| formula | case | functional | remark | result |
|---|---|---|---|---|
| amorphous In-Ga-O with In:Ga = 1:2 | O atom (bonded to 2 In and 2 Ga; 3.81 Å from the defect) at an O vacancy with two H 3.5 and 4.1 Å away (charge 0; as two H on metals; the missing O was bonded to 1 In and 2 Ga; the metals nearest to the vacant site are Ga at 2.0 Å, In at 2.0 Å, Ga at 2.3 Å, In at 3.0 Å and In at 3.5 Å) | HSE06 on r2SCAN geometries | such values missed their lab check; a learned potential made the glass | ¹⁷O C_Q 0.97 MHz |
| amorphous In-Ga-O with In:Ga = 3:1 | O atom (bonded to 2 In and 1 Ga; to 3 In and 1 Ga without the defect; 3.00 Å from the defect) at interstitial H (charge -1; as a hydroxyl; nearest metals Ga at 2.3 Å, Ga at 2.4 Å, In at 2.8 Å, In at 3.0 Å and In at 3.1 Å) | HSE06 on r2SCAN geometries | such values missed their lab check; a learned potential made the glass; it may ionize in a larger cell; metals trap two of the electrons, and in HSE06 such forms are almost never as stable as charge +1 | ¹⁷O C_Q 3.35 MHz |
| amorphous In-Zn-O with In:Zn = 5:1 | O atom (bonded to 4 In; 3.92 Å from the defect) at an O vacancy holding one H (charge -1; as H on metal; the missing O was bonded to 3 In; nearest metals In at 1.8 Å, In at 2.1 Å, In at 2.4 Å, In at 3.4 Å and In at 3.6 Å) | DFT-r2SCAN | such values missed their lab check; a learned potential made the glass; it may ionize in a larger cell; metals trap two of the electrons, and in HSE06 such forms are almost never as stable as charge +1 | ¹⁷O C_Q 2.18 MHz; EFG asymmetry parameter η 0.68 |
| amorphous indium gallium zinc oxide with an atomic ratio of In:Ga:Zn = 4:1:1 | O atom (bonded to 3 In; 3.05 Å from the defect) at an O vacancy (charge 0; the missing O was bonded to 3 In; nearest metals In at 1.7 Å, In at 2.1 Å, In at 2.5 Å, In at 3.1 Å and In at 3.1 Å) | DFT-r2SCAN | such values missed their lab check; a learned potential made the glass; it may ionize in a larger cell | ¹⁷O C_Q 4.54 MHz; EFG asymmetry parameter η 0.28 |
| amorphous indium gallium zinc oxide with an atomic ratio of In:Ga:Zn = 1:2:1 | O atom (bonded to 2 In and 1 Ga; 3.32 Å from the defect) at an O vacancy with one H 2.3 Å away (charge -1; as H on metal; the missing O was bonded to 1 In, 2 Ga and 1 Zn; the metals nearest to the vacant site are Ga at 1.6 Å, In at 1.7 Å, Ga at 2.5 Å, Zn at 2.6 Å and In at 3.7 Å) | DFT-r2SCAN | such values missed their lab check; a learned potential made the glass; metals trap two of the electrons, and in HSE06 such forms are almost never as stable as charge +1 | ¹⁷O C_Q 4.21 MHz; EFG asymmetry parameter η 0.45 |
| amorphous Ga-Zn-O with Ga:Zn = 1:5 | O atom (bonded to 1 Ga and 3 Zn; 2.76 Å from the defect) at an O vacancy with one H 2.4 Å away (charge -1; as H on metal; the missing O was bonded to 4 Zn; the metals nearest to the vacant site are Zn at 1.6 Å, Zn at 1.6 Å, Zn at 1.8 Å, Zn at 2.3 Å and Zn at 3.2 Å) | HSE06 on r2SCAN geometries | such values missed their lab check; a learned potential made the glass; the structure isn't a minimum in HSE06; it may ionize in a larger cell; metals trap two of the electrons, and in HSE06 such forms are almost never as stable as charge +1 | ¹⁷O C_Q 5.02 MHz |
| amorphous InGaZnO4 (a-InGaZnO4) | O atom (bonded to 1 In and 2 Ga; 2.55 Å from the defect) at an O vacancy with one H 3.5 Å away (charge -1; as H on metal; the missing O was bonded to 3 In and 1 Ga; the metals nearest to the vacant site are In at 1.6 Å, In at 1.8 Å, In at 2.2 Å, Zn at 3.5 Å and Ga at 3.6 Å) | HSE06 on r2SCAN geometries | such values missed their lab check; a learned potential made the glass; metals trap two of the electrons, and in HSE06 such forms are almost never as stable as charge +1; the sign means little, as η is near 1 | ¹⁷O C_Q 5.04 MHz |
| amorphous In-Zn oxide (In:Zn = 2:1) | O atom (neighbours Zn at 1.92 Å (which has 4 O), Zn at 2.02 Å (4 O), Zn at 2.05 Å (3 O), In at 2.23 Å (5 O); 2.67 Å from the defect) at interstitial H (charge -1; as H on metal; nearest metals Zn at 1.7 Å, In at 2.1 Å, In at 3.0 Å, Zn at 3.3 Å and In at 3.9 Å) | LAK on r2SCAN geometries | such values missed their lab check; a learned potential made the glass; usually not the lowest form at this charge | ¹⁷O C_Q -1.26 MHz; EFG asymmetry parameter η 0.38 |
| amorphous Ga-Zn-O with Ga:Zn = 5:1 | O atom (bonded to 2 Ga and 1 Zn; 3.73 Å from the defect) at interstitial H (charge -1; as a hydroxyl; nearest metals Ga at 2.3 Å, Ga at 2.6 Å, Ga at 2.7 Å, Zn at 3.0 Å and Ga at 3.2 Å) | LAK on r2SCAN geometries | such values missed their lab check; a learned potential made the glass; metals trap two of the electrons; includes a lasting rearrangement of the glass | ¹⁷O C_Q 5.67 MHz |
| amorphous indium gallium zinc oxide with an atomic ratio of In:Ga:Zn = 1:4:1 | O atom (bonded to 3 Ga; 3.15 Å from the defect) at interstitial H (charge -1; as a hydroxyl; nearest metals Ga at 2.4 Å, Zn at 2.5 Å, Ga at 2.8 Å, In at 2.8 Å and Zn at 3.0 Å) | LAK on r2SCAN geometries | such values missed their lab check; a learned potential made the glass; metals trap two of the electrons, and in HSE06 such forms are almost never as stable as charge +1 | ¹⁷O C_Q 4.72 MHz |
| amorphous indium gallium zinc oxide with an atomic ratio of In:Ga:Zn = 3:2:1 | O atom (bonded to 2 In and 2 Zn; 3.01 Å from the defect) at interstitial H (charge -1; as a hydroxyl; nearest metals Ga at 2.5 Å, In at 2.6 Å, Zn at 2.6 Å, Zn at 3.0 Å and In at 3.1 Å) | DFT-r2SCAN | such values missed their lab check; a learned potential made the glass; it may ionize in a larger cell; metals trap two of the electrons, and in HSE06 such forms are almost never as stable as charge +1; includes a lasting rearrangement of the glass; the sign means little, as η is near 1 | ¹⁷O C_Q -2.40 MHz; EFG asymmetry parameter η 0.94 |
| amorphous Ga2O3 (a-Ga2O3) | O atom (bonded to 3 Ga; 2.51 Å from the defect) at interstitial H (charge -1; as H on metal; nearest metals Ga at 1.6 Å, Ga at 1.8 Å, Ga at 2.8 Å, Ga at 2.9 Å and Ga at 3.0 Å) | HSE06 on r2SCAN geometries | such values missed their lab check; a learned potential made the glass; usually not the lowest form at this charge | ¹⁷O C_Q 6.13 MHz |
| amorphous indium gallium zinc oxide with an atomic ratio of In:Ga:Zn = 1:3:2 | O atom (bonded to 2 Ga and 1 Zn; 3.56 Å from the defect) at an O vacancy holding one H (charge +1; as H on metal; the missing O was bonded to 3 Ga; nearest metals Ga at 1.8 Å, Ga at 1.8 Å, Ga at 3.3 Å, Ga at 3.4 Å and Ga at 3.4 Å) | LAK on r2SCAN geometries | such values missed their lab check; a learned potential made the glass | ¹⁷O C_Q 3.81 MHz |
| amorphous Ga-Zn oxide (Ga:Zn = 1:1) | O atom (bonded to 1 Ga and 2 Zn at 1.80 to 1.95 Å), defect-free, quenched sample 4 | LAK on r2SCAN geometries | such values missed their lab check; a learned potential made the glass | ¹⁷O C_Q 4.83 MHz |
| amorphous In2O3 (a-In2O3) | O atom (bonded to 3 In at 2.07 to 2.11 Å), defect-free, melt-quenched sample 5 | r2SCAN with semicore states | such values missed their lab check; a learned potential made the glass | ¹⁷O C_Q 6.03 MHz |
| amorphous Ga-Zn-O with Ga:Zn = 1:2 | O atom (bonded to 1 Ga and 3 Zn; 3.03 Å from the defect) at interstitial H (charge +1; as a hydroxyl; nearest metals Ga at 2.4 Å, Zn at 2.4 Å, Zn at 2.5 Å, Zn at 2.9 Å and Zn at 3.0 Å) | HSE06 on r2SCAN geometries | such values missed their lab check; a learned potential made the glass; includes a lasting rearrangement of the glass; the sign means little, as η is near 1 | ¹⁷O C_Q -2.52 MHz |
| amorphous indium gallium zinc oxide with an atomic ratio of In:Ga:Zn = 2:1:3 | O atom (bonded to 2 In and 2 Zn; 3.67 Å from the defect) at interstitial H (charge -1; as H on metal; nearest metals Ga at 1.6 Å, In at 1.9 Å, Zn at 2.7 Å, Zn at 3.0 Å and Ga at 3.2 Å) | HSE06 on r2SCAN geometries | such values missed their lab check; a learned potential made the glass; usually not the lowest form at this charge | ¹⁷O C_Q -2.40 MHz |
| amorphous In-Ga-O with In:Ga = 1:5 | O atom (bonded to 3 Ga; 3.14 Å from the defect) at an O vacancy (charge +2; the missing O was bonded to 1 In and 2 Ga; nearest metals Ga at 2.5 Å, In at 2.7 Å, In at 3.4 Å, Ga at 3.6 Å and Ga at 3.7 Å) | LAK on r2SCAN geometries | such values missed their lab check; a learned potential made the glass; includes a lasting rearrangement of the glass | ¹⁷O C_Q 5.93 MHz |
| amorphous indium gallium zinc oxide with an atomic ratio of In:Ga:Zn = 2:1:1 | O atom (neighbours Zn at 1.90 Å (which has 3 O), In at 2.11 Å (6 O), In at 2.16 Å (3 O); 2.75 Å from the defect) at an O vacancy with one H 2.3 Å away (charge -1; as H on metal; the missing O was bonded to 1 In, 1 Ga and 1 Zn; the metals nearest to the vacant site are Ga at 1.6 Å, In at 1.8 Å, Zn at 2.6 Å, Zn at 2.9 Å and Ga at 3.4 Å) | HSE06 on r2SCAN geometries | such values missed their lab check; a learned potential made the glass; metals trap two of the electrons, and in HSE06 such forms are almost never as stable as charge +1 | ¹⁷O C_Q 4.73 MHz; EFG asymmetry parameter η 0.57 |
| amorphous indium gallium zinc oxide with an atomic ratio of In:Ga:Zn = 1:1:2 | O atom (bonded to 1 In and 2 Zn; 3.84 Å from the defect) at an O vacancy (charge 0; the missing O was bonded to 1 In and 2 Zn; nearest metals Zn at 1.9 Å, Zn at 2.0 Å, Ga at 2.7 Å, In at 2.7 Å and Zn at 3.5 Å) | LAK on r2SCAN geometries | such values missed their lab check; a learned potential made the glass | ¹⁷O C_Q 4.42 MHz |
| amorphous indium gallium zinc oxide with an atomic ratio of In:Ga:Zn = 2:3:1 | O atom (bonded to 2 Ga and 1 Zn; 3.19 Å from the defect) at an O vacancy (charge +2; the missing O was bonded to 2 Ga and 1 Zn; nearest metals Ga at 1.7 Å, Ga at 2.3 Å, Zn at 2.5 Å, Ga at 3.4 Å and Zn at 3.7 Å) | DFT-r2SCAN | such values missed their lab check; a learned potential made the glass; includes a lasting rearrangement of the glass | ¹⁷O C_Q 5.83 MHz; EFG asymmetry parameter η 0.78 |
| amorphous Ga-Zn-O with Ga:Zn = 2:1 | O atom (bonded to 2 Ga and 1 Zn at 1.86 to 1.97 Å), defect-free, melt-quenched sample 3 | r2SCAN with semicore states | such values missed their lab check; a learned potential made the glass | ¹⁷O C_Q -4.75 MHz |
| amorphous In-Ga-O with In:Ga = 2:1 | O atom (of a hydroxyl; neighbours In at 2.22 Å (which has 6 O), In at 2.24 Å (5 O), In at 2.41 Å (4 O); H at 0.989 Å; 0.99 Å from the defect) at interstitial H (charge -1; as a hydroxyl; nearest metals Ga at 2.4 Å, In at 2.5 Å, In at 2.6 Å, In at 2.6 Å and In at 2.9 Å) | HSE06 on r2SCAN geometries | such values missed their lab check; a learned potential made the glass; it may ionize in a larger cell; metals trap two of the electrons, and in HSE06 such forms are almost never as stable as charge +1 | ¹⁷O C_Q -4.43 MHz; EFG asymmetry parameter η 0.10 |
| amorphous In-Ga-Zn oxide (In:Ga:Zn = 1:3:6) | O atom (bonded to 2 Ga and 1 Zn; 2.92 Å from the defect) at an O vacancy (charge 0; the missing O was bonded to 1 Ga and 3 Zn; nearest metals Zn at 1.4 Å, Ga at 1.6 Å, Zn at 2.4 Å, Zn at 2.6 Å and Zn at 3.3 Å) | HSE06 on r2SCAN geometries | such values missed their lab check; a learned potential made the glass; includes a lasting rearrangement of the glass | ¹⁷O C_Q 5.90 MHz |